Calculations on the (10-10) Nb2NiAl3 surface [P6_3/mmc] (8.9 Å thick film) with SOGGA yield a density of states within about 0.2 eV of the Fermi level of 0.661 states/eV per atom.